First-principles data

With transition-state theory on optB88-vdW//r2SCAN+rVV10, we obtain for the reaction Ru(dmbd)(CO)3 → C9H9O3Ru* + H* (by C-H scission, on the surface's metal atoms; Ru(dmbd)(CO)3 = tricarbonyl(2,3-dimethylbutadiene)ruthenium) on Mo(110)-(2×1)-O (0.5 ML, threefold hollow sites) (1.12 nm² cell, gas at 10 Pa) (remark: r2SCAN+rVV10 missed its lab check on sticking probabilities; with estimated vibrations) a log10 of the reverse rate constant in s⁻¹ (250 °C) of 8.7 and a log10 of the reaction probability per collision (250 °C) of -6.7. Calculations on the gas-phase dissociation tBuCl⁻ (in loosely held pieces) → CH3CClCH3⁻ + CH3 (parent molecule: tert-butyl chloride) with ωB97M-V//ωB97X-D3(BJ) (remark: not checked against measurements) yield a dissociation energy at 0 K of 3.45 eV. Calculations on the perfect screw dislocation in Si in Fd-3m (Burgers vector 1/2⟨110⟩, line along ⟨110⟩, lowest core structure found, dipole array with cores 19 Å apart) with HSE06 on r2SCAN geometries (remark: this method missed its lab check) yield a highest filled level above the bulk valence band (with a bulk gap of 1.15 eV) of 0.19 eV and a lowest empty level above the bulk valence band (with a bulk gap of 1.15 eV) of 1.00 eV. With LAK on r2SCAN geometries, we obtain for an In atom (bonded to 6 O at 2.13 to 2.26 Å) in amorphous In-Ga-Zn oxide (In:Ga:Zn = 2:1:2) (defect-free, quenched sample 3) (remark: such values missed their lab check, which had only other elements; a learned potential made the glass) a quadrupole coupling C_Q of ¹¹⁵In of -186 MHz. Calculations on the reaction Hf(NMe2)4 → C8H23HfN4* + H* (by C-H scission; Hf(NMe2)4 = tetrakis(dimethylamido)hafnium) at a full inhibitor layer of CF3COOH (bound by CF3COOH → C2OF3* + O* + ½ H2; 3.4 per nm²), less one molecule per cell, on W (110), bare (1.48 nm² cell) with r2SCAN+rVV10 (remark: not checked against measurements; the adsorbed precursor is ionized, so this holds only at about one per cell) yield an activation barrier (from the adsorbed state) of 0.15 eV. Calculations on substitutional Mn on the Hf site in m-HfO2 (charge 0, spin 3/2, about C1 symmetry, nucleus: Mn with 6 O at 1.84 to 2.16 Å, part of the defect and with the most spin) with HSE06 (remark: not checked against measurements; the sign means little, as η is near 1) yield a quadrupole coupling eQVzz/h of ⁵⁵Mn of 14.2 MHz and a field-gradient asymmetry η of 0.94. With binary-encounter-Bethe (BEB) theory on Hartree-Fock orbitals with an ωB97M-V threshold, we obtain for gaseous AlH(OH)2 (name: hydridodihydroxoaluminium) (remark: not checked against measurements) a total electron-impact ionization cross section at 100 eV of 6.34 Å², a total electron-impact ionization cross section at 200 eV of 5.24 Å², a total electron-impact ionization cross section at 500 eV of 3.18 Å² and a total electron-impact ionization cross section at 1000 eV of 1.95 Å². With DD-RSH-CAM, we obtain for Ge on Te's site in ZnTe in F-43m (remark: spin-orbit coupling matters here, and is left out) a transition level above valence band (+1/0) of 0.43 eV, a transition level below conduction band (+1/0) of 2.37 eV, a transition level above valence band (0/-1) of 0.82 eV, a transition level below conduction band (0/-1) of 1.99 eV, a transition level above valence band (-1/-2) of 1.48 eV and a transition level below conduction band (-1/-2) of 1.32 eV. With PBE0-D3(BJ) on r2SCAN+rVV10 geometries, we obtain for the reaction Si-O + H2 → Si-H + H-O of one molecule with one Si-O bond in non-crystalline Si2N2O (at one 1.65 Å bond picked as typical, with the attacked Si bonded to 1 O and 3 N, and the leaving O to 2 Si at an angle of 115° to the bond) (remark: a learned potential made the glass) a computed gap of the cell at Γ (before the molecule comes) of 5.38 eV, a computed gap of the cell at Γ (with the molecule beside it, before it reacts) of 5.37 eV, a computed gap of the cell at Γ (at the transition state) of 5.08 eV and a computed gap of the cell at Γ (in the product) of 5.41 eV. Calculations on CH3O/t-WSi2(112), Si-terminated surface (1.24 nm² cell) with rev-vdW-DF2 (remark: not checked against measurements; the surface itself rearranges; may be far too high, as forms that rebuild the surface were set aside) yield a mean formation energy per adsorbate (11.3 per nm², against CH4(g), H2O(g) and H2(g)) of 0.40 eV. Calculations on MoCl5(g) + 13/2 SiH2Cl2(g) → MoSi2(s) + 9/2 SiCl4(g) + 13/2 H2(g) with CCSD(T) with measured sublimation enthalpies and rev-vdW-DF2's formation energy of the solid yield a reaction enthalpy at 298 K of -6.91 eV. Calculations on substitutional Nb at the W site in a freestanding 2H-WSe2 monolayer under a tensile biaxial strain of 4% with rev-vdW-DF2 yield a most stable charge with Fermi level in mid gap of -1 e. Calculations on substitutional K on the Zn site in ZnO (net spin 1 μB at charge 0 and 0 μB at charge -1) with HISS (remark: such barriers missed their lab check, and real ones can be far lower) yield a classical capture barrier from the configuration-coordinate curves (electron capture at charge 0) of 0.42 eV, a Marcus capture barrier (electron capture at charge 0) of 0.63 eV, a classical capture barrier from the configuration-coordinate curves (hole capture at charge -1) of 0.00 eV and a Marcus capture barrier (hole capture at charge -1) of 0.01 eV. Calculations on aqueous hydrolysis of the Si–O bond in the Ga silicate model cluster Si(OH)3-OGa(OH)2(H2O) with the assistance of H3PO4 (3 further explicit waters, etchant at 1 mol/L, associative path) with ωB97M-V/C-PCM//B3LYP-D4 (remark: this method missed its lab check; includes the metal's uptake of water; the metal may hold too few waters; forms with a further bridge, which can be much lower, were left out) yield a Gibbs energy of the fourth transition state relative to the separated reactants (Si-O breaks, 25 °C) of 61.7 kJ/mol and a Gibbs energy of the product complex relative to the separated reactants (25 °C) of 7.3 kJ/mol. With LAK on r2SCAN geometries, we obtain for an O atom (neighbours Ga at 1.82 Å (which has 4 O), In at 2.08 Å (5 O), In at 2.23 Å (6 O); 3.39 Å from the defect) at an O vacancy (charge 0; the missing O was bonded to 3 In and 1 Zn; nearest metals Zn at 1.7 Å, In at 1.8 Å, In at 2.2 Å, In at 2.6 Å and Zn at 3.5 Å) in amorphous In-Ga-Zn oxide (In:Ga:Zn = 2:1:1) (remark: such values missed their lab check; a learned potential made the glass) a quadrupole coupling C_Q of ¹⁷O of 3.75 MHz and a field-gradient asymmetry η of 0.64. Calculations on a surface Ru atom (bonded to 3 H and 9 Ru, and to O of the adsorbate; 0.1 Å above the adsorbate-free surface's top heavy atom; one of 2 alike) beside intact adsorbed RuO4 on H_fcc/Ru(0001) at θ_H = 1 (coverage 0.99 per nm²) with r2SCAN on r2SCAN+rVV10 geometries (remark: at best metastable, as a reacted form is lower) yield a Bader charge of Ru (ground state) of 0.35 e and a Bader charge of Ru (with the core hole, counting its charge) of 0.02 e. Calculations on Ga–O bond cleavage in Ga(OH)2(H2O)-OGa(OH)2(H2O) (a cluster model of Ga2O3) by H3PO4 in aqueous solution (3 further explicit waters, etchant at 1 mol/L, a path on which the metal first binds the new group) with ωB97M-V/SMD//B3LYP-D4 (remark: this method missed its lab check; includes the metal's uptake of water; the metal may hold too few waters; forms with a further bridge, which can be much lower, were left out) yield an electronic energy of the reactant complex relative to the separated reactants of -94.3 kJ/mol, an electronic energy of the first transition state relative to the separated reactants (Ga-O forms) of -85.4 kJ/mol, an electronic energy of the intermediate relative to the separated reactants (with the bond whole and a new group other than water on the metal) of -137.0 kJ/mol, an electronic energy of the second transition state relative to the separated reactants (Ga-O breaks) of -96.0 kJ/mol and an electronic energy of the product complex relative to the separated reactants of -106.2 kJ/mol. Calculations on HF-mediated Si–N bond breaking with H3O⁺ participation in the SiF3-NHSiH3 cluster model of SiN_x in aqueous media (3 further explicit waters, etchant at 1 mol/L, its parts already together, associative path) with ωB97M-V/SMD//B3LYP-D4 (remark: this method missed its lab check; the vibrations don't confirm a saddle) yield a Gibbs energy of the first transition state relative to the separated reactants (Si-F forms and H transfer, 25 °C) of 34.1 kJ/mol. Calculations on an O atom (bonded to 2 In, 1 Ga and 1 Zn; 2.78 Å from the defect) at interstitial H (charge -1; as a hydroxyl; nearest metals Ga at 2.4 Å, Zn at 2.7 Å, In at 2.7 Å, Ga at 2.9 Å and Ga at 3.0 Å) in amorphous InGaZnO4 (a-InGaZnO4) with HSE06 on r2SCAN geometries (remark: such values missed their lab check; a learned potential made the glass; metals trap two of the electrons, and in HSE06 such forms are almost never as stable as charge +1; includes a lasting rearrangement of the glass) yield a quadrupole coupling C_Q of ¹⁷O of -1.83 MHz. With r2SCAN+rVV10, we obtain for a C atom (in a molecule with no bond to the surface; bonded to 3 H and C; C-C 1.50 Å; one of 2 alike) of intact adsorbed (2,4-dimethylpentadienyl)(ethylcyclopentadienyl)ruthenium on a-SiO2 functionalized with OH at 4.1 groups/nm² (coverage 0.69 per nm²) (remark: one small patch, and a learned potential made the glass; the surface is metastable, as it has a lower form) a bond length C-H of 1.09 Å and a height above the adsorbate-free surface's top heavy atom of 3.2 Å. Calculations on the gas-phase dissociative ionization e⁻ + MoOCl(OEt) → MoOCl + OEt⁺ (rearranged) + 2 e⁻ with CCSD(T)//ωB97X-D3(BJ) (remark: not checked against measurements; some of this molecule's thresholds have a large triples correction) yield a thermochemical threshold energy at 0 K of 10.49 eV. Calculations on the decomposition of adsorbed Si2H6 to adsorbed SiH3SiH2 and adsorbed H on silicon-terminated CoSi2(111) with 16.1 preadsorbed silicon atoms per square nanometer (1.12 nm² cell) with harmonic transition-state theory on RPBE//rev-vdW-DF2 (remark: the reactant is unbound in this method, so this means little) yield a log10 of the forward rate constant in s⁻¹ (200 °C) of 6.1, a log10 of the forward rate constant in s⁻¹ (300 °C) of 7.1 and a log10 of the forward rate constant in s⁻¹ (400 °C) of 7.9. Calculations on the gas-phase dissociative ionization e⁻ + Ti(MeCp)Br3 → Ti(MeCp)Br2⁺ + Br + 2 e⁻ with B2GP-PLYP-D3(BJ)//ωB97X-D3(BJ) (remark: not checked against measurements) yield a thermochemical threshold energy at 0 K of 10.54 eV. With ωB97M-V//ωB97X-D3(BJ), we obtain for the protonolysis reaction Si(CH3)4(g) + HCl(g) → SiCl(CH3)3(g) + CH4(g) (remark: this method missed its lab check on activation energies) an activation enthalpy at 298 K (from separated reactants, singlet path) of 147.1 kJ/mol.